Computed values

At the r2SCAN+rVV10 level, orthorhombic ThO(CO<sub>3</sub>) (#38) (remark: without LO-TO splitting) shows a maximum zone-center phonon frequency (no LO-TO splitting) of 1464 cm-1.
At the r2SCAN level, cubic Sr<sub>3</sub>ZnN (#221) shows a net magnetization of 0.04 Bohr magnetons per atom.
According to HSE06+D3, LaYCCl2 (P3m1) has a computed VBM–CBM gap of 1.42 eV.
At the r2SCAN+rVV10 level, trigonal GaZrS<sub>3</sub> (#156) shows an atomic volume of 22.5 Å³ per atom.
According to r2SCAN with independent particles and HSE06's gap, where absorption reaches 1 per μm, orthorhombic Rb<sub>2</sub>ZnO<sub>2</sub> (#63) (gap: HSE06, wavelength: 589, thickness: 500) has an optical absorption edge taken at α = 1 μm⁻¹ of 2.36 eV.
At the r2SCAN+rVV10 level, monoclinic Na<sub>3</sub>Y<sub>4</sub>Ir<sub>2</sub>I<sub>6</sub> (#6) shows a transport spin polarization (negative if minority spins dominate) of 0.0 %, a v<sub>F</sub> (rms) of 3.64 10⁵ m/s, a ħω_p (minimum over directions) of 0.07 eV, a resistivity × mean free path (ρλ) of 47.0 10⁻¹⁶ Ω m², a resistivity × electron MFP, best axis of 30.9 10⁻¹⁶ Ω m² and a largest principal plasma frequency of 2.46 eV.
At the r2SCAN+rVV10 level, rhombohedral CsIO<sub>3</sub> (#160) (gap: HSE06, wavelength: 589, thickness: 500) shows a computed Kane energy at the minimum direct band gap of 3.62 eV.
According to r2SCAN, tetragonal Ti<sub>4</sub>NiH<sub>5</sub> (#115) has a formation energy per atom of -0.47 eV atom⁻¹.
At the linear response in PBEsol level, cubic Zr<sub>2</sub>RuRh (#225) shows an electron-phonon coupling constant λ of 0.62.
At the r2SCAN with the coupling to phonons level, L12 Pt<sub>3</sub>Pb shows a r2SCAN Sommerfeld coefficient of 3.57 mJ/(mol K²).
At the r2SCAN level, rhombohedral Mg<sub>5</sub>Sb<sub>2</sub>Te<sub>2</sub> (#166) shows an electron effective mass for density of states calculations of 0.87 m0, a lightest-direction m<sub>e</sub>* (r2SCAN) of 0.25 m0, a r2SCAN electron effective mass along the heaviest direction of 0.44 m0, an energy separation to the next conduction band at the CBM of 0.78 eV, a hole DOS mass of 1.23 m0 and a hole effective mass in the lightest direction of 0.57 m0.
At the PBE level, CsOsO3N (C2/m) shows a net magnetization of 0.00 Bohr magnetons per atom.
At the r2SCAN+rVV10 level, tetragonal LaPd<sub>2</sub>Pt (#123) shows a formation energy per atom of -0.86 eV atom⁻¹.
According to HSE06+D3, tetragonal SnBrF (#129) has a computed VBM–CBM gap of 2.66 eV.
At the r2SCAN level, tetragonal PbO (#129) shows a clamped-ion dielectric permittivity ε(∞) of 5.55, a minimum optical vibrational frequency of 83 cm-1 and a highest zone-centre phonon wavenumber with the longitudinal-optical (LO) correction of 488 cm-1.
According to r2SCAN+rVV10, Cs4TeS5 (P1) has a computed VBM–CBM gap of 1.56 eV.